Task: estimate the r2SCAN meta-GGA result for tetragonal intermetallic LaAu2Al2 (P4/nmm) (face: (1 1 2), rich: Au).
Answer: surface energy of the lowest termination of (112) at the Au-rich limit 1.13 J/m² and work function of the lowest termination of (112) at the Au-rich limit 3.88 eV